r2SCAN gives Fe3CoAl4 in P4/mmm a K0 of 145 GPa.
r2SCAN predicts that Hf₃Pd₄P₄ in Pm, No. 6 has a K0 of 153 GPa.
r2SCAN gives Ti₃Mn₃Si₂As in P6̄2m, No. 189 a K0 of 123 GPa.
r2SCAN predicts that La₂MgAl in Fm3̄m, No. 225 has a K0 of 42 GPa.